With GGA-PBEsol, we obtain for NaMgSb (F-43m) a K0 of 34 GPa.

With PET-OMat-S (machine-learned potential), we obtain for the silver zinc chloride Ag₂ZnCl₄ (I4̄2m, tetragonal) a K0 of 14 GPa.

Calculations on Hg₂Be₃S₃Te₂ (R3m, rhombohedral) with MACE-MPA-0 (machine-learned potential) yield a K0 of 50 GPa.

Calculations on NaBO2 (C2/c) with rVV10 yield a K0 of 49 GPa.

Calculations on the titanium niobium carbide TiNb₂C₂ (Immm, orthorhombic) with MACE-MPA-0 (machine-learned potential) yield a K0 of 191 GPa.

With GGA-PBEsol, we obtain for the scandium aluminum nitride ScAlN₂ (R3̄m, rhombohedral) a K0 of 232 GPa.

With HSE, we obtain for MoCuNi2 (I-4m2) a K0 of 227 GPa.

Calculations on intermetallic Al₅Ni (P4/mmm, tetragonal) with GGA-PBEsol yield a K0 of 100 GPa.

With MACE-MPA-0 (machine-learned potential), we obtain for intermetallic BaPt₂Ni (R3̄m, rhombohedral) a K0 of 75 GPa.

Calculations on intermetallic Ti₂NiPd₂ (Cm, monoclinic) with PET-OMat-S (machine-learned potential) yield a K0 of 154 GPa.

Calculations on intermetallic Co₃Zn (P4/mmm, tetragonal) with GGA-PBEsol yield a K0 of 195 GPa.

Calculations on the calcium rhodium nitride CaRhN (P4/mmm, tetragonal) with GGA-PBEsol yield a K0 of 115 GPa.